DFT results

- charge-compensated Ga-doped tetragonal Hf0.25Zr0.75O2 (P42/nmc) with Ga on 12.5% of cation sites and vacancies on 3.12% of O sites, unstressed, disorder represented by a single Zr21Hf7Ga4O62 quasirandom cell: r2SCAN+rVV10 (remark: the tetragonal cell is distorted, and is tetragonal only on average) effective coordination number of Ga 4.3, mean bond length of Ga 1.895 Å, effective coordination number of Zr 6.6, mean bond length of Zr 2.145 Å, effective coordination number of Hf 6.7, mean bond length of Hf 2.134 Å